First-principles data

SiO2(101)-supported Ru_3 (α-cristobalite phase, 2.4 –OSiMe3 and 2.4 –OH per nm² of surface) (most stable of the structures adsorbed flat) was studied in r²SCAN+rVV10 (remark: may include a change of the surface itself; an atom lies within the surface; the flat form isn't level), where its d_min(Ru-Ru) in the cluster equals 2.22 Å, its nearest-neighbor distance to a surface H atom equals 1.97 Å, its qB(cluster) equals 0.20 e, its net Hirshfeld spin moment of the cluster equals 5.7 μB and its E_adh, frozen free-cluster reference (positive = bound) equals 1.89 eV.